Crystal & Symmetry & Case & Method & Result \\
\hline
tetragonal BaTiGe & P4/nmm & under biaxial strain of +1.6% in the (001) plane & DFT-r2SCAN & average DOS within approximately ±0.2 eV of the Fermi level 1.195 states/eV per atom; E$_{strain}$ 3.800 meV atom⁻¹; average in-plane normal stress (+ tensile, − compressive) 1.215 GPa \\
K2TeBrF6 & Fm-3m & at 3 GPa & DFT-PBEsol & average DOS within approximately ±0.2 eV of the Fermi level 0.329 states/eV per atom \\
Fe7Co & Im-3m & - & WC & average DOS within approximately ±0.2 eV of the Fermi level 0.798 states/eV per atom; spin polarisation in the vicinity of the Fermi level 28.93 %; maximum spin magnetic moment on a single atom 2.459 μ_B \\
ScTaSb2Cl2 & P2/m, #10 & - & rev-vdW-DF2 & average DOS within approximately ±0.2 eV of the Fermi level 0.438 states/eV per atom \\